Simulation summary

Within DFT-r2SCAN, Pd diffusion by exchange with a vacancy in RhSi (Pnma) (at a Si lattice site with a paired Si vacancy, cell axes ordered b < a < c) is found to have a Bader charge of Pd (at the transition state) of -0.48 e, a magnetic moment of Pd (at the transition state) of 0 μB, a relaxation volume (at the transition state) of 3.3 Å³, a shortest Pd-Si distance (at the transition state) of 2.24 Å and a shortest Pd-Rh distance (at the transition state) of 2.56 Å.
Within DFT-r2SCAN, Pd diffusion by exchange with a vacancy in AlSc (Pm-3m) (substitutional on the Sc site, paired with V_Sc) is found to have a Bader charge of Pd (at the transition state) of -2.06 e, a magnetic moment of Pd (at the transition state) of 0 μB, a relaxation volume (at the transition state) of -9.7 Å³, a shortest Pd-Sc distance (at the transition state) of 2.60 Å and a shortest Pd-Al distance (at the transition state) of 2.74 Å.
Pd incorporated on the Ni sublattice in Ni3Si (Pm-3m) was studied in DFT-r2SCAN, where its Bader charge of Pd equals -0.58 e, its magnetic moment of Pd equals 0.01 μB, its relaxation volume equals 5.5 Å³, its shortest Pd-Ni distance equals 2.51 Å and its shortest Pd-Si distance equals 2.51 Å.
Within DFT-r2SCAN, Pd diffusion by exchange with a vacancy in ZrSi2 (Cmcm) (substitutional on the Zr site, bound to V_Zr, lattice parameters c < a < b) is found to have a Bader charge of Pd (at the transition state) of -1.03 e, a magnetic moment of Pd (at the transition state) of 0 μB, a relaxation volume (at the transition state) of 5.3 Å³, a shortest Pd-Si distance (at the transition state) of 2.27 Å and a shortest Pd-Zr distance (at the transition state) of 2.93 Å.
Pd incorporated on the Al sublattice in Al3Nb (I4/mmm) (lowest-energy inequivalent site) was studied in DFT-r2SCAN, where its Bader charge of Pd equals -2.14 e, its magnetic moment of Pd equals 0 μB, its relaxation volume equals 1.5 Å³, its shortest Pd-Al distance equals 2.64 Å and its shortest Pd-Nb distance equals 2.96 Å.
Within DFT-r2SCAN, substitutional Pd on the Zr site in amorphous Zr41Si11N48 (mean of the per-site values) (remark: a learned potential made the glass) is found to have a Bader charge of Pd of -0.22 e, a Bader volume of Pd of 19.9 Å³, a magnetic moment of Pd of 0 μB and a distance from Pd to its nearest atom of 2.18 Å.
Within DFT-r2SCAN, Pd in an interstitial position in W2N (I41/amd) is found to have a Bader charge of Pd of -0.89 e, a magnetic moment of Pd of 0 μB, a relaxation volume of 22.9 Å³, a shortest Pd-W distance of 2.33 Å and a shortest Pd-N distance of 2.81 Å.